r²SCAN predicts that Si occupying Mo sites at the coincidence-lattice interface of tetragonal MoSi2(110) against Ti-terminated TiN(111) (0.71 nm² per antisite atom, 4:9 surface unit cells, rotation angle 0.1°, misfit strains of 0.9% and 0.6% taken up by TiN) (remark: not checked against measurements; an idealized interface, with no sites tried inside the TiN) has a segregation energy at the most stable site, relative to a substitutional site in bulk MoSi2 (negative = favorable segregation) of -3.77 eV.
r²SCAN gives MoSi2 (C11b), (114)[1-10] symmetric tilt GB, Si on Mo site (antisite on the Mo sublattice, 1.3 Å from the boundary plane, areal density 1/0.81 nm⁻²) (remark: not checked against measurements; the antisite atom relaxes over 1 Å off that site) a bulk-to-segregation-site energy difference for the solute, substitutional in bulk MoSi2 as reference (negative = exothermic segregation) of -1.70 eV.
GGA-PBEsol predicts that Al substituting for Mo at the coincidence interface of tetragonal MoSi2(110) with Ru(0001) (one solute atom per 1.24 nm², matched at 7:19 surface cells, rotated by 4.2°, Ru strained by 1.6% and 1.3%) (remark: not checked against measurements; an idealized interface, with no sites tried inside the Ru; a lower structure may exist; a lower, rearranged form isn't counted) has a segregation energy at the most stable site, relative to a substitutional site in bulk MoSi2 (negative = favorable segregation) of -2.16 eV.
r²SCAN gives Cu substituting for Mo at the coincidence interface of tetragonal MoSi2(110) with Si-terminated 3C-SiC(111) (one solute atom per 0.71 nm², with SiC strained -2% and -2.3% to fit a 4:9 surface-cell match at 0.1° rotation) (remark: not checked against measurements; an idealized interface, with no sites tried inside the SiC) a segregation energy at the most stable site, relative to a substitutional site in bulk MoSi2 (negative = favorable segregation) of -2.15 eV.
r²SCAN gives P on Si at the coincident-site interface of tetragonal MoSi2 (110) and β Si3N4 (0001) (Si-site substitutional solute 3.4 Å off the interface plane, 1 solute per 0.53 nm², 3:1 surface-cell ratio, 29.9° in-plane rotation, Si3N4 under 3.1% and 2.8% strain) (remark: not checked against measurements; an idealized interface, with no sites tried inside the Si3N4) a bulk-to-segregation-site energy difference for the solute, substitutional in bulk MoSi2 as reference (negative = exothermic segregation) of -0.77 eV.
r²SCAN gives As substituted for Si at the coincidence interface of tetragonal MoSi2(110) and the O-terminated α-quartz SiO2(0001) surface (solute on the most compressed Si site, one per 1.59 nm², 9:7 cell match, 19° rotation, SiO2 strain 4.4% and 4%) (remark: not checked against measurements; an idealized interface, with no sites tried inside the SiO2; the partner has distorted) a bulk-to-segregation-site energy difference for the solute, substitutional in bulk MoSi2 as reference (negative = exothermic segregation) of 1.52 eV.